Computed values

| formula | symmetry | case | theory | remark | result |
|---|---|---|---|---|---|
| Cs3KCd2F9 | P-3m1 | - | r²SCAN | - | Curie temperature 80 K |
| MoFe5Pt6 | Immm | - | r²SCAN | - | principal component of the electric field gradient at the molybdenum site -1.32 ×10²¹ V/m²; asymmetry parameter of the electric field gradient at Mo 0.07; size of the Mo NMR quadrupolar coupling C$_Q$ 0.700 MHz; highest zero-field quadrupole resonance frequency of the Mo nuclei 0.210 MHz |
| rhombohedral Bi2Te3 | R-3m | holes | r²SCAN+SOC | The undoped crystal's own electrons and holes change the coefficient by 10 μV/K or more up to 10¹⁹ per cm³ at 300 K, up to 10²⁰ at 600 K and up to 10²⁰ at 900 K, and the second set's often at heavier doping and lower temperature too. Those values hang on the gap, and on giving electrons and holes the same relaxation time. r2SCAN usually makes a gap too narrow. HSE06 gives these bands a gap of 0.09 eV | thermopower S with 1e+18 carriers/cm³ at 900 K 15 μV/K |
| CeMn2UO8 | I-4 | - | r²SCAN+SOC | - | MCA constant 1.35 MJ/m³; magnetocrystalline anisotropy (MCA) 0.62 meV per magnetic atom; anisotropy field 5.3 T; magnetic hardness parameter κ 2.05; theoretical maximum energy product 81 kJ/m³ |
| BaRu(AsO$_4$)$_2$ | P-3 | - | r²SCAN | - | Ru RMS displacement ⊥ c at 298 K 0.066 angstrom |
| KCu$_2$(SO$_4$)$_2$(OH)$_2$ | C2/m | - | r²SCAN | - | conduction-band density-of-states effective mass 7.7 m_e; effective conduction band density of states (300 K) 5.4e+20 per cm³; separation between the spin-up and spin-down conduction band minima 0.10 eV; m$_h$ 4.6 m_e; density of states effective mass of holes 3.0 m_e; N$_v$ at 300 K 1.3e+20 per cm³ |
| WSe2 | P-6m2 | - | r²SCAN+SOC | The undoped crystal's own electrons and holes change the coefficient by 10 μV/K or more up to 10¹⁸ per cm³ at 900 K, and the second set's often at heavier doping and lower temperature too. Those values hang on the gap, and on giving electrons and holes the same relaxation time. r2SCAN usually makes a gap too narrow. HSE06 gives these bands a gap of 1.42 eV | ratio of c-axis electrical conductivity to relaxation time at 600 K without doping 0.00010 ×10¹⁸ per Ω m s |
| La$_3$Mg$_3$IrIn$_2$ | P-62m | - | r²SCAN | - | asymmetry parameter of the electric field gradient at Mg 0.07 |
| Mn$_3$Pt$_4$Au | Pmmm | 197Au Mössbauer spectrum | r²SCAN | - | Au quadrupole splitting 0.90 mm/s; principal component of the electric field gradient at the gold site 8.12 ×10²¹ V/m²; asymmetry parameter of the electric field gradient at Au 0.55 |
| MnGaGe | P4/nmm | - | r²SCAN+SOC | - | manganese orbital moment m$_{orb}$ for S ∥ c 0.014 μB; Mn orbital magnetic moment (spin quantization axis along a) 0.016 μB |
| Pd$_4$Au$_4$In | I4/mmm | - | r²SCAN | - | size of the Au NMR quadrupolar coupling C$_Q$ 78.9 MHz; highest zero-field quadrupole resonance frequency of the Au nuclei 39.5 MHz |
| In$_2$GeS$_4$ | Pnma | substitutional Mn on the Ge site ($\mathrm{Mn_{Ge}}$), Δμ at the growth limit of lowest defect ΔH$_f$ | r²SCAN with HSE06 band edges | - | ΔH$_f$ (E$_F$ = E$_{VBM}$ + E$_g$/2) 0.66 eV |